compound  method  length of the first reactant's niobium–fluorine bond undergoing reaction [Å]  BO_Mayer(Nb–F) of the reacting bond in reactant 1  q_Hirshfeld(Nb) in the first reactant [e]  H–I interatomic distance for the bond undergoing reaction in the second reactant [Å]  Mayer bond order of the second reactant's reacting hydrogen–iodine bond
protolytic elimination of HF from NbF2I3 + HI to form NbFI4 in the gas phase  ωB97X-D3(BJ)  1.86  1.00  0.66  1.61  0.99